formula & case & functional & remark & result \\
\hline
bare (0001) face of ruthenium & tricarbonyl(trimethylenemethane)ruthenium adsorbed on a full inhibitor layer of imidazole (bound by imidazole → C3H3N2* + ½ H2; 4.4 per nm²), less one molecule per cell,, 1.57 nm² cell, gas at 10 Pa & transition-state theory on rev-vdW-DF2//r2SCAN+rVV10 & not checked against measurements; with estimated vibrations & base-10 logarithm of the equilibrium fractional coverage of the intact adsorbate at 250 °C, without reactions -8.3 \\
amorphous SiO$_2$ at 4.1 OH per nm² with surface O-WCl$_4$* formed via O-H* + WCl$_5$ → O-WCl$_4$* + HCl & H2 adsorbed, 1.45 nm² cell, gas at 10 Pa & transition-state theory on HSE06-D3(BJ)//r2SCAN+rVV10 & not checked against measurements; one patch of a glass that a learned potential made; the precursor's own reaction is doubtful; the slab has a lower form & base-10 logarithm of the equilibrium fractional coverage of the intact adsorbate at 250 °C, without reactions -7.3 \\
H-capped germanium (100)-(2×1) surface, one H on each atom of the dimers & RuO4 adsorbed, 1.28 nm² cell, gas at 10 Pa & transition-state theory on optB88-vdW//r2SCAN+rVV10 & not checked against measurements; an electron probably moves on adsorption & base-10 logarithm of the equilibrium fractional coverage of the intact adsorbate at 250 °C, without reactions -5.7 \\
bare (111) face of platinum & tricarbonyl(trimethylenemethane)ruthenium adsorbed on a full inhibitor layer of pyridine (bound by pyridine → C5H4N* + ½ H2; 4.2 per nm²), less one molecule per cell,, 1.67 nm² cell, gas at 10 Pa & transition-state theory on optB88-vdW//r2SCAN+rVV10 & not checked against measurements; it binds more strongly between the inhibitors; with estimated vibrations & base-10 logarithm of the equilibrium fractional coverage of the intact adsorbate at 250 °C, without reactions -7.5 \\
amorphous HfO2 with 6.7 OH per nm² & tris(methylcyclopentadienyl)yttrium adsorbed on a full inhibitor layer of (dimethylamino)trimethylsilane (bound by SiMe3(NMe2) + H* → SiC3H9* + C2H7N; 2.5 per nm²), 1.19 nm² cell, gas at 10 Pa & transition-state theory on rev-vdW-DF2//r2SCAN+rVV10 & not checked against measurements; one patch of a glass that a learned potential made; with estimated vibrations & base-10 logarithm of the equilibrium fractional coverage of the intact adsorbate at 250 °C, without reactions -7.9 \\
clean TiN(100) & tricarbonyl(trimethylenemethane)ruthenium adsorbed on a full inhibitor layer of 1,2-ethanedithiol (bound by ethanedithiol → C2H5S2* + ½ H2; 3.4 per nm²), 1.78 nm² cell, gas at 10 Pa & transition-state theory on rev-vdW-DF2//r2SCAN+rVV10 & not checked against measurements; its electronic state is in doubt; the reference layer relaxed to a lower form; with estimated vibrations & base-10 logarithm of the equilibrium fractional coverage of the intact adsorbate at 250 °C, without reactions -10.9 \\
Si0.5Ge0.5(100)-(2×1), with one Cl on each dimer atom & SiH3Cl adsorbed, 1.22 nm² cell, gas at 10 Pa & transition-state theory on HSE06-D3(BJ)//r2SCAN+rVV10 & not checked against measurements; one random arrangement of the alloy & base-10 logarithm of the equilibrium fractional coverage of the intact adsorbate at 250 °C, without reactions -8.8 \\
β-Si3N4(0001) with 6.0 OH and 6.0 NH per nm², carrying the product of O-H* + Ru(PhEt)(Et-chd) → O-Ru(PhEt)(Et-chd·H)* & H2 adsorbed, 1.50 nm² cell, gas at 10 Pa & transition-state theory on r2SCAN+rVV10 & not checked against measurements; the slab has a lower form & base-10 logarithm of the equilibrium fractional coverage of the intact adsorbate at 250 °C, without reactions -7.7 \\
amorphous Al2O3 with 7.2 OH per nm² & MoO2Cl2 adsorbed on a full inhibitor layer of butylsilane (bound by SiH3(nBu) + H* → SiC4H11* + H2; 2.7 per nm²), 1.11 nm² cell, gas at 10 Pa & transition-state theory on ωB97M-V//r2SCAN+rVV10 & not checked against measurements; one patch of a glass that a learned potential made; the slab has a lower form; with estimated vibrations & base-10 logarithm of the equilibrium fractional coverage of the intact adsorbate at 400 °C, without reactions -7.8 \\
bare WC(0001), W termination & HfCl4 adsorbed on a full inhibitor layer of aniline (bound by aniline → C6H6N* + ½ H2; 3.4 per nm²), 0.88 nm² cell, gas at 10 Pa & transition-state theory on rev-vdW-DF2//r2SCAN+rVV10 & not checked against measurements; the layer has a lower form; with estimated vibrations & base-10 logarithm of the equilibrium fractional coverage of the intact adsorbate at 250 °C, without reactions -6.8 \\
Si(100)-(2×1), with one H on each dimer atom, carrying the product of Si-H* + MoCp2H2 → Si-MoH2(C5H5)* + CpH & H2 adsorbed, 1.18 nm² cell, gas at 10 Pa & transition-state theory on rev-vdW-DF2//r2SCAN+rVV10 & not checked against measurements; the precursor's own reaction is doubtful & base-10 logarithm of the equilibrium fractional coverage of the intact adsorbate at 250 °C, without reactions -6.3 \\
bare W(110) & tetrakis(dimethylamido)hafnium adsorbed on a full inhibitor layer of FC6H4NH2 (bound by FC6H4NH2 → C6H5NF* + ½ H2; 2.7 per nm²), 1.48 nm² cell, gas at 10 Pa & transition-state theory on r2SCAN+rVV10 & not checked against measurements; with estimated vibrations & base-10 logarithm of the equilibrium fractional coverage of the intact adsorbate at 250 °C, without reactions -6.3 \\
bare (0001) face of cobalt & H2O adsorbed on a full inhibitor layer of (dimethylamino)trimethylsilane (bound by SiMe3(NMe2) → SiC5H14N* + ½ H2; 2.0 per nm²), 1.47 nm² cell, gas at 10 Pa & transition-state theory on rev-vdW-DF2//r2SCAN+rVV10 & r2SCAN+rVV10 missed its lab check on layers' densities and losses & base-10 logarithm of the equilibrium fractional coverage of the intact adsorbate at 250 °C, without reactions -7.0 \\
bare (111) face of copper & tetrakis(dimethylamido)hafnium adsorbed on a full inhibitor layer of butanoic acid (bound by nPrCOOH → C4H7O2* + ½ H2; 6.1 per nm²), less one molecule per cell,, 1.48 nm² cell, gas at 10 Pa & transition-state theory on optB88-vdW//r2SCAN+rVV10 & not checked against measurements; with estimated vibrations & base-10 logarithm of the equilibrium fractional coverage of the intact adsorbate at 250 °C, without reactions -8.4 \\
disordered RuO2 layer on Ru(0001), with 3.8 OH per nm² (a model of ruthenium's native oxide) & H2 adsorbed on a full inhibitor layer of aniline (bound by aniline + OH* → C6H6N* + H2O; 3.8 per nm²), 1.57 nm² cell, gas at 10 Pa & transition-state theory on optB88-vdW//r2SCAN+rVV10 & r2SCAN+rVV10 missed its lab check on layers' densities and losses; its electronic state is in doubt; one patch of a glass that a learned potential made & base-10 logarithm of the equilibrium fractional coverage of the intact adsorbate at 250 °C, without reactions -8.3 \\
amorphous MoO3 with 4.1 OH per nm² (a model of molybdenum's native oxide) & H2O adsorbed on a full inhibitor layer of 3-hexyne (bound by hexyne + H* → C6H11*; 2.7 per nm²), 1.46 nm² cell, gas at 10 Pa & transition-state theory on optB88-vdW//r2SCAN+rVV10 & r2SCAN+rVV10 missed its lab check on layers' densities and losses; one patch of a glass that a learned potential made & base-10 logarithm of the equilibrium fractional coverage of the intact adsorbate at 250 °C, without reactions -4.1 \\